DFT results

crystal & system & theory & remark & e²qQ/h of ²⁷Al [MHz] & ∫(ρ↑ − ρ↓) dV over the atom's Voronoi cell [electrons] \\
\hline
alpha-Al$_2$O$_3$ & germanium–vacancy complex (Ge$_\text{Al}$–v$_\text{Al}$), charge 0, spin 1, about C1 symmetry, nucleus: Al with 6 O at 1.82 to 2.00 Å, 1.93 Å from the atom with the most spin & PBEsol on HSE06 geometries & the ground state is unsure & 3.40 & -0.003 \\
2H-AlN & arsenic dopant on a nitrogen site, charge +1, spin 1/2, about C3v symmetry, nucleus: Al with 4 N at 1.88 to 1.90 Å, 3.61 Å from the atom with the most spin, mean of 6 alike & DD-PBE0 on HSE06 geometries & - & -1.96 & -0.001 \\